crystal, symmetry, system, functional, remark, result
"aqueous conversion of [As(C3H2O4)(OH)2]⁻ (seesaw, singlet, ligand bound by 2 carboxyl O) to [As(C3H2O4)(OH)2]⁻ (trigonal pyramidal, singlet, ligand bound by 1 carboxyl O)", -, "ligand, in any protonation state: malonate", ωB97M-V/SMD//B3LYP-D4 with no outer waters, not checked against measurements, standard Gibbs free energy change at 25 °C 8.8 kJ/mol
an adlayer of NH3 on Al/Ru-terminated RuAl(110), -, 1.01 nm² cell, optB88-vdW//rev-vdW-DF2, not checked against measurements, mean adsorption energy per adsorbate at 1.0 per nm² (negative values mean binding) -1.05 eV; mean adsorption energy per adsorbate at 2.0 per nm² (negative values mean binding) -0.99 eV; mean adsorption energy per adsorbate at 3.0 per nm² (negative values mean binding) -0.91 eV; mean adsorption energy per adsorbate at 3.9 per nm² (negative values mean binding) -0.85 eV; mean adsorption energy per adsorbate at 4.9 per nm² (negative values mean binding) -0.76 eV; mean adsorption energy per adsorbate at 5.9 per nm² (negative values mean binding) -0.70 eV
cubic Al3Sc (scandium trialuminide), "Pm-3m, #221", "L12 structure, confined uniaxial strain perpendicular to (110), laterally clamped cell", r2SCAN, past the first instability in r2SCAN, minimum eigenvalue of the acoustic tensor at 24% tensile strain 5.4 GPa; minimum eigenvalue of the acoustic tensor at 27% tensile strain 5.0 GPa; minimum eigenvalue of the acoustic tensor at 30% tensile strain 3.5 GPa
amorphous Ga-Zn oxide (Ga:Zn = 1:1), -, "Ga atom (bonded to 4 O at 1.82 to 1.88 Å) (the highest in coupling of 3 such), defect-free, quenched sample 4", HSE06 on r²SCAN geometries, such values missed their lab check; a learned potential made the glass, ⁷¹Ga quadrupolar coupling constant C_Q 13.8 MHz
In-Ga-O in the amorphous phase (In:Ga at. ratio 1:1), -, "O atom (bonded to 2 In and 1 Ga; 3.01 Å from the defect) at an O vacancy holding two H (charge +2; as one H on metal and a hydroxyl; the missing O was bonded to 2 In and 2 Ga; nearest metals Ga at 2.0 Å, In at 2.3 Å, Ga at 2.3 Å, In at 3.0 Å and In at 3.3 Å)", LAK on r²SCAN geometries, such values missed their lab check; a learned potential made the glass, NQCC C_Q for ¹⁷O 4.59 MHz
amorphous In-Ga-Zn oxide (In:Ga:Zn = 1:2:1), -, "Zn atom (bonded to 3 O and 1 H; to 4 O without the defect; 1.96 Å from the defect) at an O vacancy holding one H (charge -1; as H on metal; the missing O was bonded to 1 In, 1 Ga and 1 Zn; nearest metals Ga at 1.8 Å, Zn at 2.1 Å, In at 2.6 Å, Zn at 3.0 Å and Ga at 3.2 Å)", r2SCAN, "not checked against measurements; a learned potential made the glass; it may ionize in a larger cell; metals trap two of the electrons, and in HSE06 such forms are almost never as stable as charge +1; without the cell's charged background, about 0.2 eV higher per unit of positive charge; with the core hole its sign may differ", initial-state Zn 1s core-level shift (CLS) from the mean Zn binding energy in the defect-free film 0.70 eV; initial-state ΔBE(Zn 1s) vs. the same atom without the defect 0.64 eV
Ru(0001) with no preadsorbed species, -, "band of the twist of CH2 bonded to C and three Ru (mixed with the rock of CH3 bonded to C; 2 modes per cell) at the reacting site after the step ZnEt* → Zn* + Et* (earlier: ZnEt2 dissociates at its bond to Et), 1.0 nm² per periodic cell", rev-vdW-DF2, not checked against measurements; the product may have lower forms, absolute IR intensity A per cell (E-field perpendicular to the surface) 0.0 km/mol
ZrO2 (polar orthorhombic Pca2₁) doped with Sr on 6.25% of the cation sublattice and charge-balanced by vacancies on 3.12% of O sites, -, "film orientation (001), biaxial strain -2%, one Zr30Sr2O62 SQS, switching path: uniform, via Pbcm, oxygen through the cation planes", r²SCAN+rVV10, not checked against measurements, "ΔEsw (switching barrier) 106.7 meV per formula unit; relative energy of the reversed state (initial state = 0, dopants not redistributed) 0.0 meV per formula unit; ferroelectric polarization Ps along c, half of the total reversal 2P_s 60.3 μC/cm2"